DFT results

| Compound | Space group | System | Method | Result | experimental value |
|---|---|---|---|---|---|
| TiMoInC | P63mc | - | PET-OMat-S (machine-learned potential) | lowest optical-branch frequency at the BZ center (negative for an imaginary mode) 62.63 cm-1 | - |
| Pb₃GeSe₄ | R3̄m, rhombohedral | - | PET-MAD-S 1.6 (machine-learned potential) | lowest optical-branch frequency at the BZ center (negative for an imaginary mode) -57.41 cm-1 | - |
| Na₂O | P3̄m1, trigonal | - | rev-vdW-DF2 | lowest optical-branch frequency at the BZ center (negative for an imaginary mode) 221.7 cm-1 | - |
| LiNbO3-type ZnSnO₃ | R3c, rhombohedral | uniaxially strained by +0.75% along [0001] | r2SCAN | lowest optical-branch frequency at the BZ center (negative for an imaginary mode) 107.9 cm-1; mean electronic dielectric constant ε∞ 4.331; isotropically averaged refractive index n(λ → ∞) 2.081 | - |
| ordered Sr₀.₅Ca₀.₅Br | R3̄m, rhombohedral | uniaxially strained by +3% along [11̄00] | PET-OMat-S (machine-learned potential) | lowest optical-branch frequency at the BZ center (negative for an imaginary mode) 31.19 cm-1 | - |
| EuGe2-type BaSi₂ | - | uniaxially strained by +1.2% along [0001] | PBEsol | lowest optical-branch frequency at the BZ center (negative for an imaginary mode) 141.1 cm-1 | - |
| Mg₄PdCu | I422, tetragonal | - | PBEsol | lowest optical-branch frequency at the BZ center (negative for an imaginary mode) 127.6 cm-1 | - |
| alpha-TiPd | - | -1.2% biaxial strain parallel to (100) | HSE06 | lowest optical-branch frequency at the BZ center (negative for an imaginary mode) 81.76 cm-1 | - |
| ordered MgSn₀.₅Si₀.₅P₂ | I4̄, tetragonal | - | r2SCAN | lowest optical-branch frequency at the BZ center (negative for an imaginary mode) 110.4 cm-1 | - |
| Hf2Sn3S10 | P-3m1 | - | HSE06+D3(BJ) | lowest optical-branch frequency at the BZ center (negative for an imaginary mode) 16.66 cm-1 | - |
| Zr₃AgZn₂ | P4/mmm, tetragonal | -0.8% biaxial strain parallel to (001) | PBEsol | lowest optical-branch frequency at the BZ center (negative for an imaginary mode) 75.48 cm-1 | - |
| L12 VIr₃ | - | uniaxially strained by +3% along [001], zero transverse strain | r2SCAN | lowest optical-branch frequency at the BZ center (negative for an imaginary mode) 77.40 cm-1 | - |
| NiPtBi₂ | P3̄m1, trigonal | - | r2SCAN | lowest optical-branch frequency at the BZ center (negative for an imaginary mode) 89.80 cm-1 | - |
| BiSb₃ | R3̄m, rhombohedral | - | SOGGA | lowest optical-branch frequency at the BZ center (negative for an imaginary mode) 29.47 cm-1 | - |
| BaRhAl₂ | R3̄m, rhombohedral | - | PET-OMat-S (machine-learned potential) | lowest optical-branch frequency at the BZ center (negative for an imaginary mode) 64.38 cm-1 | - |
| WPtAl | P4/nmm | - | EAM (force field) | lowest optical-branch frequency at the BZ center (negative for an imaginary mode) 50.45 cm-1 | - |
| NS₂O | P1̄, triclinic | under 2 GPa | rVV10 | lowest optical-branch frequency at the BZ center (negative for an imaginary mode) 42.50 cm-1 | - |
| YScO₃ | R3c, rhombohedral | - | PBEsol | lowest optical-branch frequency at the BZ center (negative for an imaginary mode) 166.4 cm-1; mean phonon thermal conductivity κph at a temperature of 300 K 9.874 W/(m K); phonon thermal conductivity perpendicular to the c-axis at 300 K 9.966 W/(m K); κph ∥ c at 300 K 9.690 W/(m K); mean phonon thermal conductivity κph at 300 K, excluding phonon-isotope scattering 9.876 W/(m K) | YScO3 (cubic sesquioxide, Ia-3): thermal conductivity 4.1 W/(m K) (single crystal, undoped) |
| WC-type RuB | - | +2% (101̄0) biaxial strain, out-of-plane dimension fixed | r2SCAN | lowest optical-branch frequency at the BZ center (negative for an imaginary mode) 477.6 cm-1 | - |
| Au₂SnSb | R3̄m, rhombohedral | +1.5% (112̄0) biaxial strain, out-of-plane dimension fixed | HSE06 | lowest optical-branch frequency at the BZ center (negative for an imaginary mode) 66.96 cm-1 | - |
| SrHfV2O8 | C2/m | -1.5% uniaxial strain along [001] | r2SCAN | lowest optical-branch frequency at the BZ center (negative for an imaginary mode) 39.76 cm-1; mean electronic dielectric constant ε∞ 3.618; isotropically averaged refractive index n(λ → ∞) 1.902 | - |
| Ba₂MgInZn₂Ga₄ | C222, orthorhombic | -1.5% (001) biaxial strain, out-of-plane dimension fixed | r2SCAN | lowest optical-branch frequency at the BZ center (negative for an imaginary mode) 57.56 cm-1 | - |
| CaNi₂B₂ | C2/c, monoclinic | - | MACE-MPA-0 (machine-learned potential) | lowest optical-branch frequency at the BZ center (negative for an imaginary mode) 124.3 cm-1 | - |
| cinnabar-type HgSe | P3221 | - | r2SCAN | lowest optical-branch frequency at the BZ center (negative for an imaginary mode) 29.86 cm-1; mean electronic dielectric constant ε∞ 8.636; isotropically averaged refractive index n(λ → ∞) 2.939 | HgSe (F-43m): electronic permittivity 12, refractive index 3.46 (at 589 nm) |